Ta6NbMo (Cmmm, #65), C_i (q = 0) defect, 32-atom cell, from the pure elements by DFT-r2SCAN → E_f -1.29 eV
Sc5RuPd4 (P4/mmm, #123), (110) facet, 9.1 Å film by DFT-PBEsol → vacuum work function 3.81 eV
PdNi5 (P-3m1, #164), (10-10) facet, 8.8 Å film by DFT-HSE06 (remark: doubtful: the cells may be in different spin or electronic states, so their differences needn't come from the stated change) → vacuum work function 4.37 eV
YZrBi (P4/nmm, #129) by MACE-MPA-0 (machine-learned potential) → B0 84 GPa